First-principles data

formula	system	theory	remark	lower limit of log10 of the uptake rate on Mo(110) over that on dried SiO2 (400 °C)	lower limit of log10 of the uptake rate on Mo(110) over that on dried SiO2 (550 °C)	upper limit of log10 of the uptake rate on Mo(110) over that on dried SiO2 (400 °C)	upper limit of log10 of the uptake rate on Mo(110) over that on dried SiO2 (550 °C)
bare Mo(110) versus dried amorphous SiO2, with strained, exposed Si and 1.4 free OH per nm²	initial uptake of MoO2Cl2 after the inhibitor (dimethylamino)trimethylsilane (100 Pa; a full layer wherever it stays), precursor at 10 Pa	transition-state theory on optB88-vdW//r2SCAN+rVV10 (no better than guessing on published processes)	r2SCAN+rVV10 missed its lab check on sticking probabilities; first steps on ideal surfaces, not a film's selectivity; one patch of a glass that a learned potential made; the limits are for a further step that takes 1 s or no time; the slab has a lower form; this approach missed its lab check on selectivity; uptake on Mo(110) may be too high	4.7	4.6	6.6	8.5